Crystal & Space group & System & Theory & Remark & Result \\
\hline
tetragonal TiZnAu & I4mm, #107 & - & PBEsol & - & density of states N(E) averaged over approximately E$_F$ ± 0.2 eV 0.814 states/eV per atom; average Fermi velocity 3.793 10⁵ m/s; spin polarization ratio near the Fermi energy -18.11 %; maximum local spin moment 0.406 μ_B \\
Au3BiS4 & C2/m & - & MS-B86bl & - & density of states N(E) averaged over approximately E$_F$ ± 0.2 eV 0.164 states/eV per atom \\
monoclinic BaSbAs$_2$ & C2/m, #12 & under +4.5% shear between [010] and [100] & r2SCAN & - & density of states N(E) averaged over approximately E$_F$ ± 0.2 eV 0.051 states/eV per atom; E$_{strain}$ 5.055 meV per atom; shear component of the stress tensor 1.185 GPa \\
PbHg2Se2Te & Immm & on the lattice of PbCd2Se2Te & r2SCAN & - & density of states N(E) averaged over approximately E$_F$ ± 0.2 eV 0.302 states/eV per atom \\
Zr3Mn2Pd & P4/mmm & - & WC & doubtful: the average over energy may be far from the value at the Fermi level itself, and can even change the other way & density of states N(E) averaged over approximately E$_F$ ± 0.2 eV 0.596 states/eV per atom \\
tetragonal TiNbSn$_2$As$_2$ & P4mm, #99 & (001) plane strained biaxially by +4.5%, remaining dimensions unchanged & BEEF-vdW & - & density of states N(E) averaged over approximately E$_F$ ± 0.2 eV 0.489 states/eV per atom; E$_{strain}$ 53.63 meV per atom; average in-plane stress (σ$_{xx}$ + σ$_{yy}$)/2 (tensile > 0) 8.410 GPa \\
rhombohedral KRuO$_3$ & R$\bar{3}$, #148 & (0001)-plane biaxial strain: +4.5% & OFR2 & doubtful: the average over energy may be far from the value at the Fermi level itself, and can even change the other way & density of states N(E) averaged over approximately E$_F$ ± 0.2 eV 0.559 states/eV per atom \\
monoclinic Ca$_2$Ag$_2$GaSn$_3$ & Cm, #8 & P = 0.5 GPa & r2SCAN & - & density of states N(E) averaged over approximately E$_F$ ± 0.2 eV 0.374 states/eV per atom \\